Computed values

According to HSE06 on r²SCAN geometries, C_Si at the perfect screw dislocation in silicon (Fd-3m, cubic) (Burgers vector 1/2⟨110⟩, line along ⟨110⟩, core structure: glide set, reconstructed with a double period, one defect per 15.4 Å of line) (remark: the same calculation in r2SCAN missed its lab check) has a defect–dislocation interaction energy, attraction counted as positive, Fermi energy 0.22 eV above the valence band edge of 0.29 eV and a defect–dislocation interaction energy, attraction counted as positive, Fermi energy 0.95 eV above the valence band edge of 0.29 eV.